Q: What does HSE06 configuration-coordinate curves give for barium in Ga$_{23}$In$_{13}$N$_{36}$ of thickness 20 nm?
A: The electron-capture barrier energy is 0.0953 eV.